First-principles data

crystal, symmetry, method, remark, computed band gap [eV], experiment
Li2SiO3, Cmc21, GW (G0W0 from r2SCAN), -, 8.97, -
AgCuCdSiTe4, I-4, HSE, -, 1.43, -
La₂₄Ga₇TiO₄₈, "Cm, no. 8", r2SCANh, -, 1.37, -
AgCdGaTe₃, "C222₁, no. 20", G0W0 with spin-orbit coupling, -, 1.06, -
Li2Pt, P6/mmm, r²SCAN, -, 0.00, -
K₅La₄Si₄O₁₆F, "I-4, no. 82", HSE, -, 6.92, -
Lu₃SbO₇, "Cmcm, no. 63", HSE, -, 4.71, -
Sc₆SeO₁₂, "R-3, no. 148", r²SCAN, -, 3.35, -
CuGa3As2Se2, P-4m2, HSE, -, 0.97, -
PrMnO₄, "I4₁/amd, no. 141", HSE, 4f levels left out, 3.21, -
Ta₂VC₃, "C2/m, no. 12", GGA-PBEsol, -, 0.00, -
LaRhO₃, "Pnma, no. 62", DD-r2SCANH with spin-orbit coupling, -, 1.74, "band gap = 1.6 eV (perovskite, approximate value)"
BaSrLaBiO6, P-1, HSE, -, 3.56, -
Hg₃BeS₄, "I-42m, no. 121", an optimally tuned hybrid with spin-orbit coupling, -, 1.65, -
TbBiSe₃, "R3m, no. 160", HSE, 4f levels left out, 1.63, -
LiMgPdGa, F-43m, r2SCAN+rVV10, -, 0.00, -